Relaxed structures from a DFT study of Be on Si's site at the Si core of the Lomer edge dislocation in SiC (F-43m)

They can include metastable forms and reference structures, such as a clean host or a free molecule. Learned potentials proposed many of the starting structures, and made any amorphous part.

The defect in the dipole's cell (BeC280Si279, charge -1, net moment 1 μB), relaxed in r2SCAN:
560
Lattice="15.3561 -15.482 -1.5404 15.3562 15.482 1.5401 0 0 12.3218" pbc="T T T"
Si 15.316 -13.823 0
C 13.917 -12.655 0
C 16.969 -12.727 0
Si 15.747 -9.399 0
Si 18.828 -9.446 -0.001
Si 12.737 -9.32 0
Si 9.728 -9.207 0
C 20.432 -8.355 0
C 14.276 -8.266 0
C 17.313 -8.305 0
C 8.188 -8.196 0
C 11.271 -8.209 0
Si 6.651 -5.154 -0.001
Si 9.719 -5.158 -0.002
Si 12.729 -5.07 -0.001
Si 15.728 -4.989 0
Si 18.819 -4.95 0
Si 21.966 -4.881 0
Si 25.123 -4.88 0
C 8.19 -4.175 -0.005
C 5.177 -4.059 -0.001
C 11.193 -4.056 -0.001
C 14.161 -3.906 0
C 17.212 -3.86 0
C 20.338 -3.791 0
C 26.75 -3.791 0
C 23.544 -3.693 0
Si 7.023 -1.053 -0.026
Si 9.32 -1.033 0.002
Si 4.182 -0.682 -0.004
Si 12.186 -0.674 0
Si 1.131 -0.584 -0.001
Si 15.243 -0.582 0
Si 18.351 -0.515 0
Si 28.737 -0.516 0
Si 21.549 -0.365 0
Si 25.54 -0.365 0
C 15.068 -14.908 1.54
Si 14.075 -11.566 1.54
Si 17.124 -11.635 1.54
C 18.76 -10.562 1.54
C 15.665 -10.491 1.54
C 12.678 -10.376 1.54
Si 8.187 -7.181 1.54
Si 11.27 -7.186 1.54
Si 14.285 -7.196 1.54
Si 17.324 -7.194 1.54
Si 20.435 -7.207 1.54
Si 23.544 -7.21 1.54
C 6.641 -6.176 1.54
C 9.735 -6.177 1.54
C 12.776 -6.118 1.54
C 15.786 -6.082 1.54
C 18.866 -6.076 1.54
C 21.988 -6.036 1.54
Si 8.182 -3.172 1.536
Si 5.254 -3.017 1.538
Si 11.118 -3.014 1.54
Si 14.035 -2.82 1.54
Si 17.092 -2.758 1.54
Si 20.254 -2.667 1.54
Si 26.835 -2.667 1.54
Si 23.545 -2.538 1.54
C 6.77 -2.045 1.541
C 9.601 -2.046 1.54
C 3.928 -1.761 1.541
C 12.442 -1.757 1.54
C 15.461 -1.67 1.54
C 18.556 -1.612 1.54
C 28.53 -1.612 1.54
C 21.77 -1.48 1.54
C 25.318 -1.481 1.54
Si 6.228 1.424 1.535
Si 10.136 1.435 1.54
Si 3.049 1.593 1.539
Si 13.323 1.597 1.54
Si 16.415 1.662 1.54
Si 19.437 1.758 1.54
Si 27.65 1.757 1.54
Si 22.255 2.085 1.54
Si 24.833 2.084 1.54
C 8.193 2.409 1.54
C 4.778 2.654 1.541
C 11.595 2.655 1.541
C 14.761 2.756 1.54
C 17.814 2.828 1.54
C 20.7 3.047 1.54
C 26.387 3.046 1.54
C 23.544 3.321 1.54
Si 6.623 5.94 1.539
Si 9.755 5.944 1.54
Si 12.904 6.039 1.54
Si 15.985 6.085 1.54
Si 18.994 6.164 1.54
Si 22.002 6.276 1.54
C 8.188 7.111 1.54
C 11.301 7.13 1.541
C 14.418 7.177 1.54
C 17.455 7.216 1.54
C 20.461 7.274 1.54
Si 19.001 10.414 1.539
Si 12.915 10.535 1.54
Si 16.005 10.495 1.54
C 14.518 11.622 1.54
C 17.568 11.575 1.54
Si 15.316 -13.823 3.081
C 13.917 -12.654 3.081
C 16.969 -12.727 3.081
Si 15.747 -9.399 3.081
Si 18.828 -9.446 3.081
Si 12.737 -9.321 3.081
Si 9.729 -9.207 3.081
C 20.432 -8.355 3.081
C 14.276 -8.265 3.081
C 17.313 -8.305 3.081
C 8.188 -8.196 3.081
C 11.271 -8.209 3.081
Si 6.649 -5.159 3.081
Si 9.722 -5.16 3.081
Si 12.731 -5.07 3.081
Si 15.728 -4.989 3.081
Si 18.819 -4.95 3.081
Si 21.966 -4.881 3.081
Si 25.123 -4.88 3.081
C 8.188 -4.175 3.081
C 5.178 -4.06 3.081
C 11.195 -4.058 3.081
C 14.162 -3.906 3.081
C 17.213 -3.86 3.081
C 20.338 -3.791 3.081
C 26.749 -3.791 3.081
C 23.544 -3.693 3.081
Si 7.032 -1.044 3.08
Si 9.331 -1.039 3.081
Si 4.178 -0.682 3.081
Si 12.191 -0.676 3.081
Si 1.129 -0.584 3.081
Si 15.245 -0.582 3.081
Si 18.352 -0.516 3.081
Si 28.736 -0.516 3.08
Si 21.549 -0.365 3.081
Si 25.539 -0.365 3.081
C 5.895 0.376 3.08
C 10.476 0.377 3.081
C 2.798 0.513 3.081
C 13.574 0.514 3.081
C 16.662 0.575 3.081
C 19.759 0.672 3.081
C 27.327 0.671 3.08
C 22.724 1.067 3.081
C 24.362 1.067 3.081
Si 8.189 3.572 3.081
Si 4.907 3.756 3.081
Si 11.467 3.76 3.081
Si 14.607 3.849 3.081
Si 17.657 3.918 3.081
Si 20.609 4.1 3.081
Si 26.479 4.099 3.08
Si 23.544 4.287 3.081
C 6.597 4.781 3.081
C 9.78 4.784 3.081
C 12.972 4.921 3.081
C 16.067 4.991 3.081
C 19.054 5.107 3.081
C 22.013 5.268 3.081
C 25.074 5.268 3.08
Si 11.299 8.278 3.081
Si 14.409 8.289 3.08
Si 17.446 8.287 3.08
Si 20.46 8.298 3.08
C 9.744 9.447 3.081
C 12.866 9.408 3.08
C 15.944 9.399 3.08
C 18.953 9.362 3.08
Si 14.64 12.724 3.08
Si 17.695 12.66 3.08
C 16.268 13.81 3.08
C 15.068 -14.908 4.621
Si 14.075 -11.566 4.621
Si 17.126 -11.636 4.622
C 18.761 -10.563 4.62
C 15.665 -10.492 4.621
C 12.678 -10.376 4.621
Si 8.187 -7.18 4.621
Si 11.27 -7.186 4.621
Si 14.285 -7.196 4.621
Si 17.324 -7.194 4.621
Si 20.435 -7.207 4.621
Si 23.544 -7.21 4.621
C 6.641 -6.176 4.622
C 9.735 -6.177 4.621
C 12.776 -6.118 4.621
C 15.786 -6.083 4.621
C 18.866 -6.076 4.621
C 21.988 -6.036 4.621
Si 8.182 -3.172 4.625
Si 5.254 -3.017 4.623
Si 11.118 -3.014 4.621
Si 14.035 -2.82 4.621
Si 17.092 -2.758 4.621
Si 20.254 -2.667 4.621
Si 26.835 -2.667 4.621
Si 23.545 -2.538 4.621
C 6.77 -2.045 4.62
C 9.601 -2.046 4.622
C 3.928 -1.761 4.62
C 12.442 -1.757 4.621
C 15.461 -1.67 4.621
C 18.556 -1.612 4.621
C 28.53 -1.612 4.621
C 21.77 -1.48 4.621
C 25.318 -1.481 4.621
Si 6.228 1.424 4.627
Si 10.136 1.435 4.621
Si 3.049 1.593 4.623
Si 13.323 1.597 4.621
Si 16.415 1.662 4.621
Si 19.437 1.758 4.621
Si 27.65 1.757 4.621
Si 22.255 2.085 4.621
Si 24.833 2.084 4.621
C 8.193 2.409 4.621
C 4.778 2.654 4.62
C 11.595 2.655 4.621
C 14.761 2.756 4.621
C 17.814 2.828 4.621
C 20.7 3.047 4.621
C 26.387 3.046 4.621
C 23.544 3.321 4.621
Si 6.623 5.94 4.622
Si 9.755 5.944 4.621
Si 12.904 6.039 4.621
Si 15.984 6.084 4.621
Si 18.994 6.164 4.621
Si 22.002 6.276 4.621
C 8.188 7.111 4.621
C 11.301 7.13 4.621
C 14.418 7.177 4.621
C 17.454 7.216 4.621
C 20.461 7.274 4.621
Si 18.999 10.411 4.621
Si 12.914 10.534 4.621
Si 16.003 10.493 4.621
C 14.518 11.622 4.621
C 17.567 11.574 4.621
Si 15.319 -13.823 6.162
C 13.918 -12.655 6.161
C 16.971 -12.729 6.161
Si 15.748 -9.399 6.161
Si 18.829 -9.448 6.162
Si 12.737 -9.321 6.161
Si 9.728 -9.207 6.161
C 20.433 -8.355 6.161
C 14.277 -8.266 6.161
C 17.314 -8.306 6.161
C 8.188 -8.196 6.161
C 11.271 -8.209 6.161
Si 6.651 -5.154 6.163
Si 9.719 -5.158 6.163
Si 12.729 -5.07 6.162
Si 15.728 -4.989 6.161
Si 18.819 -4.949 6.161
Si 21.966 -4.881 6.161
Si 25.123 -4.88 6.161
C 8.19 -4.174 6.166
C 5.177 -4.059 6.162
C 11.193 -4.056 6.162
C 14.161 -3.906 6.161
C 17.212 -3.86 6.161
C 20.338 -3.791 6.161
C 26.75 -3.791 6.161
C 23.544 -3.693 6.161
Si 7.023 -1.053 6.187
Si 9.32 -1.033 6.159
Si 4.182 -0.682 6.166
Si 12.186 -0.674 6.161
Si 1.131 -0.584 6.163
Si 15.243 -0.582 6.161
Si 18.351 -0.515 6.161
Si 28.737 -0.516 6.161
Si 21.549 -0.365 6.161
Si 25.54 -0.365 6.161
C 5.89 0.373 6.157
C 10.473 0.379 6.162
C 2.799 0.512 6.161
C 13.572 0.514 6.161
C 16.661 0.575 6.161
C 19.759 0.672 6.161
C 27.328 0.671 6.161
C 22.724 1.067 6.161
C 24.362 1.067 6.161
Si 8.191 3.57 6.165
Si 4.91 3.752 6.165
Si 11.466 3.76 6.162
Si 14.607 3.849 6.162
Si 17.657 3.918 6.161
Si 20.609 4.1 6.161
Si 26.479 4.099 6.161
Si 23.544 4.287 6.161
C 6.599 4.78 6.161
C 9.782 4.786 6.16
C 12.971 4.921 6.162
C 16.066 4.991 6.161
C 19.053 5.106 6.161
C 22.013 5.268 6.161
C 25.075 5.268 6.161
Si 11.299 8.278 6.161
Si 14.409 8.29 6.161
Si 17.446 8.287 6.161
Si 20.46 8.298 6.162
C 9.744 9.447 6.161
C 12.866 9.408 6.161
C 15.944 9.399 6.161
C 18.953 9.363 6.162
Si 14.64 12.724 6.161
Si 17.695 12.66 6.162
C 16.268 13.81 6.161
C 15.073 -14.909 7.701
Si 14.075 -11.567 7.701
Si 17.126 -11.637 7.701
C 18.762 -10.564 7.701
C 15.666 -10.492 7.701
C 12.678 -10.377 7.701
Si 8.186 -7.18 7.702
Si 11.27 -7.186 7.702
Si 14.285 -7.196 7.701
Si 17.324 -7.195 7.701
Si 20.435 -7.207 7.701
Si 23.545 -7.21 7.701
C 6.641 -6.176 7.702
C 9.735 -6.177 7.702
C 12.776 -6.118 7.702
C 15.786 -6.083 7.701
C 18.866 -6.076 7.701
C 21.988 -6.036 7.701
Si 8.156 -3.152 7.713
Si 5.276 -2.997 7.707
Si 11.114 -3.013 7.703
Si 14.033 -2.82 7.701
Si 17.091 -2.758 7.701
Si 20.254 -2.667 7.701
Si 26.836 -2.666 7.701
Si 23.545 -2.538 7.701
C 6.777 -2.032 7.708
C 9.592 -2.043 7.701
C 3.931 -1.759 7.702
C 12.438 -1.758 7.7
C 15.459 -1.67 7.701
C 18.555 -1.612 7.701
C 28.531 -1.612 7.701
C 21.769 -1.48 7.701
C 25.318 -1.481 7.701
Si 6.222 1.383 7.732
Si 10.118 1.442 7.699
Si 3.057 1.592 7.706
Si 13.318 1.599 7.701
Si 16.413 1.662 7.701
Si 19.437 1.758 7.701
Si 27.651 1.757 7.701
Si 22.255 2.085 7.701
Si 24.833 2.084 7.701
C 8.21 2.409 7.7
C 4.784 2.65 7.699
C 11.591 2.653 7.702
C 14.759 2.755 7.702
C 17.813 2.828 7.701
C 20.7 3.046 7.701
C 26.387 3.046 7.701
C 23.544 3.321 7.701
Si 6.624 5.938 7.702
Si 9.756 5.944 7.702
Si 12.904 6.039 7.702
Si 15.985 6.085 7.702
Si 18.994 6.164 7.701
Si 22.002 6.276 7.701
C 8.189 7.11 7.701
C 11.301 7.131 7.701
C 14.418 7.177 7.702
C 17.455 7.216 7.702
C 20.461 7.274 7.702
Si 19.001 10.414 7.703
Si 12.915 10.535 7.702
Si 16.005 10.495 7.702
C 14.518 11.622 7.702
C 17.568 11.575 7.702
Si 15.319 -13.823 9.241
C 13.918 -12.655 9.241
C 16.971 -12.729 9.241
Si 15.748 -9.399 9.241
Si 18.829 -9.448 9.241
Si 12.737 -9.321 9.241
Si 9.728 -9.207 9.241
C 20.433 -8.355 9.241
C 14.277 -8.266 9.241
C 17.314 -8.306 9.241
C 8.188 -8.196 9.242
C 11.271 -8.209 9.241
Si 6.648 -5.153 9.242
Si 9.717 -5.157 9.242
Si 12.729 -5.07 9.241
Si 15.727 -4.989 9.241
Si 18.818 -4.949 9.241
Si 21.966 -4.881 9.241
Si 25.124 -4.88 9.241
C 8.187 -4.176 9.242
C 5.179 -4.056 9.242
C 11.193 -4.057 9.242
C 14.16 -3.906 9.241
C 17.212 -3.86 9.241
C 20.338 -3.791 9.241
C 26.75 -3.791 9.241
C 23.544 -3.693 9.241
Be 6.839 -1.125 9.241
Si 9.329 -1.065 9.242
Si 4.234 -0.668 9.242
Si 12.182 -0.682 9.242
Si 1.142 -0.582 9.242
Si 15.241 -0.583 9.241
Si 18.35 -0.516 9.241
Si 28.74 -0.516 9.241
Si 21.548 -0.365 9.241
Si 25.54 -0.365 9.241
C 5.919 0.349 9.242
C 10.44 0.379 9.242
C 2.812 0.505 9.242
C 13.562 0.515 9.242
C 16.658 0.575 9.242
C 19.758 0.672 9.242
C 27.329 0.671 9.241
C 22.724 1.067 9.241
C 24.363 1.067 9.241
Si 8.197 3.567 9.242
Si 4.91 3.747 9.242
Si 11.466 3.76 9.242
Si 14.606 3.849 9.242
Si 17.657 3.918 9.242
Si 20.609 4.1 9.241
Si 26.479 4.099 9.241
Si 23.544 4.287 9.241
C 6.6 4.777 9.242
C 9.784 4.788 9.242
C 12.972 4.921 9.242
C 16.066 4.991 9.242
C 19.053 5.106 9.242
C 22.013 5.268 9.242
C 25.075 5.268 9.241
Si 11.299 8.279 9.242
Si 14.409 8.29 9.242
Si 17.447 8.288 9.242
Si 20.46 8.299 9.242
C 9.744 9.447 9.242
C 12.866 9.408 9.242
C 15.945 9.4 9.242
C 18.954 9.364 9.242
Si 14.643 12.725 9.242
Si 17.704 12.665 9.243
C 16.27 13.811 9.242
C 15.068 -14.908 10.782
Si 14.075 -11.566 10.781
Si 17.126 -11.636 10.78
C 18.761 -10.563 10.782
C 15.665 -10.492 10.781
C 12.678 -10.376 10.782
Si 8.186 -7.18 10.781
Si 11.27 -7.186 10.781
Si 14.285 -7.196 10.781
Si 17.324 -7.194 10.781
Si 20.435 -7.207 10.781
Si 23.545 -7.21 10.781
C 6.641 -6.176 10.782
C 9.735 -6.177 10.781
C 12.776 -6.118 10.781
C 15.786 -6.083 10.782
C 18.866 -6.076 10.781
C 21.988 -6.036 10.782
Si 8.156 -3.152 10.77
Si 5.276 -2.997 10.776
Si 11.114 -3.013 10.78
Si 14.033 -2.82 10.782
Si 17.091 -2.758 10.782
Si 20.254 -2.667 10.782
Si 26.836 -2.666 10.781
Si 23.545 -2.538 10.782
C 6.777 -2.032 10.775
C 9.592 -2.043 10.782
C 3.931 -1.759 10.781
C 12.438 -1.758 10.783
C 15.459 -1.67 10.782
C 18.555 -1.612 10.782
C 28.531 -1.612 10.782
C 21.769 -1.48 10.782
C 25.318 -1.481 10.782
Si 6.222 1.383 10.751
Si 10.118 1.442 10.784
Si 3.057 1.592 10.777
Si 13.318 1.599 10.782
Si 16.413 1.662 10.782
Si 19.437 1.758 10.782
Si 27.651 1.757 10.781
Si 22.254 2.085 10.782
Si 24.833 2.084 10.782
C 8.21 2.409 10.783
C 4.784 2.65 10.784
C 11.591 2.653 10.781
C 14.759 2.755 10.781
C 17.813 2.828 10.782
C 20.7 3.046 10.782
C 26.387 3.046 10.782
C 23.544 3.321 10.782
Si 6.624 5.938 10.781
Si 9.756 5.944 10.782
Si 12.904 6.039 10.782
Si 15.985 6.085 10.782
Si 18.995 6.164 10.782
Si 22.002 6.276 10.782
C 8.189 7.11 10.782
C 11.301 7.131 10.782
C 14.418 7.177 10.782
C 17.455 7.216 10.782
C 20.461 7.274 10.782
Si 19.004 10.417 10.782
Si 12.916 10.535 10.782
Si 16.006 10.496 10.782
C 14.519 11.622 10.782
C 17.569 11.576 10.782
C 5.89 0.373 12.326
C 10.473 0.379 12.322
C 2.799 0.512 12.322
C 13.572 0.514 12.322
C 16.661 0.575 12.322
C 19.759 0.672 12.322
C 27.328 0.671 12.322
C 22.724 1.067 12.322
C 24.362 1.067 12.322
Si 8.191 3.57 12.318
Si 4.91 3.752 12.318
Si 11.466 3.76 12.321
Si 14.607 3.849 12.322
Si 17.657 3.918 12.322
Si 20.609 4.1 12.322
Si 26.479 4.099 12.322
Si 23.544 4.287 12.322
C 6.599 4.78 12.322
C 9.782 4.786 12.323
C 12.971 4.921 12.322
C 16.066 4.991 12.322
C 19.053 5.106 12.322
C 22.013 5.268 12.322
C 25.074 5.268 12.322
Si 11.299 8.279 12.322
Si 14.409 8.29 12.322
Si 17.447 8.288 12.322
Si 20.46 8.299 12.322
C 9.744 9.447 12.322
C 12.866 9.408 12.322
C 15.945 9.4 12.322
C 18.954 9.364 12.321
Si 14.643 12.725 12.322
Si 17.703 12.665 12.321
C 16.27 13.811 12.322
